First-principles data

Q: What does ωB97M-V//ωB97X-D3(BJ) give for ion-pair production in the gas phase (e + As(NCO)3 → As(NCO)2⁺ + NCO⁻ + e) (remark: not checked against measurements)?
A: The thermochemical threshold energy at 0 K is 7.80 eV.

Q: What does PBE0-D3(BJ)//ωB97X-D3(BJ) give for the gas-phase dissociative ionization e⁻ + Mo(NtBu)2(NMe2) → Mo(NtBu)(NMe2) + NtBu⁺ (rearranged) + 2 e⁻ (remark: not checked against measurements)?
A: The thermochemical threshold energy at 0 K is 10.55 eV.

Task: estimate the ωB97M-V//ωB97X-D3(BJ) result for the gas-phase ion-pair formation e⁻ + Zn(NMe2) → Zn⁺ + NMe2⁻ + e⁻ (remark: not checked against measurements).
Answer: thermochemical threshold energy at 0 K 9.29 eV

Task: estimate the CCSD(T)//ωB97X-D3(BJ) result for the gas-phase dissociative ionization e⁻ + SeI → Se⁺ + I + 2 e⁻ (remark: not checked against measurements).
Answer: thermochemical threshold energy at 0 K 11.47 eV

Q: What does PBE0-D3(BJ)//ωB97X-D3(BJ) give for F⁺ fragment ion production via e⁻ + MoOF4 → MoOF3 + F⁺ + 2e⁻ in the gas phase (remark: not checked against measurements)?
A: The thermochemical threshold energy at 0 K is 21.72 eV.

Q: What does r2SCAN-D4//ωB97X-D3(BJ) give for the gas-phase ion-pair formation e⁻ + TiCl3(OEt) → TiCl3⁻ + OEt⁺ (rearranged) + e⁻ (remark: not checked against measurements)?
A: The thermochemical threshold energy at 0 K is 8.77 eV.

Task: estimate the ωB97M-V//ωB97X-D3(BJ) result for the gas-phase dissociative electron attachment e⁻ + AlMe(Me-amd) → AlMe + Me-amd⁻ (Me-amd: N,N'-dimethylacetamidinato) (remark: not checked against measurements).
Answer: thermochemical threshold energy at 0 K 1.51 eV

Task: estimate the ωB97M-V//ωB97X-D3(BJ) result for the gas-phase dissociative electron attachment e⁻ + Ir(hfac)(CO)2 → Ir(hfac)(CO)⁻ + CO (hfac: hexafluoroacetylacetonato) (remark: not checked against measurements).
Answer: thermochemical threshold energy at 0 K 0.40 eV